First-principles data

With r2SCAN, we obtain for CuNiIrBa (R3m) a lattice constant a of 4.237 Å, a lattice constant c of 16.20 Å, a density of 8.940 g/cm³, a mean distance to the nearest neighbour of 2.582 Å, a shortest distance from Ni to its first shell of neighbours of 2.452 Å and a longest distance from Ni to its first shell of neighbours of 2.507 Å.